With r²SCAN, we obtain for the (111) surface of SrIr2O6 [C2/m] a surface energy σ of 0.9 J m⁻².
With PBEsol, we obtain for the (0001) surface of Ti2NbAlC2 [P63/mmc] a surface energy σ of 2.1 J m⁻².
Calculations on the (10-11) surface of Ta3C2N [P63/mmc] with r²SCAN yield a surface energy σ of 2.7 J m⁻².
Calculations on the (10-12) surface of Nb9Ge2Sb [P-3c1] with r²SCAN yield a surface energy σ of 2.0 J m⁻².
With r²SCAN, we obtain for the (11-1) surface of Ba2SrIr2O9 [Cm] (remark: may be polar) a surface energy σ of 0.7 J m⁻².
Calculations on the (010) surface of NaPd3Hg5 [Aem2] with r²SCAN yield a surface energy σ of 0.5 J m⁻².
Calculations on the (100) surface of CaNi2O4 [P21/m] with r²SCAN (remark: may be polar) yield a surface energy σ of 1.2 J m⁻².
Calculations on the (111) surface of Pb2Te7O16 [C2] with r²SCAN yield a surface energy σ of 0.4 J m⁻².
With r²SCAN, we obtain for the (110) surface of Sc2GaN3 [Cmc21] a surface energy σ of 1.6 J m⁻².
With r²SCAN, we obtain for the (130) surface of ScPdZn [Cmcm] a surface energy σ of 1.3 J m⁻².
With r²SCAN, we obtain for the (10-10) surface of BaAs2O6 [P63/mcm] a surface energy σ of 0.7 J m⁻².
With r²SCAN, we obtain for the (100) surface of La2TaNbO2N4 [Pmn21] a surface energy σ of 1.4 J m⁻².
Calculations on the (11-20) surface of LuHfHO3 [R3m] with r²SCAN yield a surface energy σ of 1.3 J m⁻².
Calculations on the (100) surface of HgZnTe2 [I-42d] with r²SCAN+rVV10 yield a surface energy σ of 0.4 J m⁻².
With r²SCAN, we obtain for the (110) surface of Rb2LiAlF6 [Fm-3m] a surface energy σ of 0.5 J m⁻².
Calculations on the (0001) surface of NiW2S4F2 [P-3m1] with r²SCAN yield a surface energy σ of 0.0 J m⁻².